{"compound": "silicon adsorption system on bcc tungsten (110) with one adsorbed atom per cell", "system": "surface cell area 114 Å²", "method": "r2SCAN", "average interfacial W-Si bond length (added atoms to substrate) [Å]": 2.61}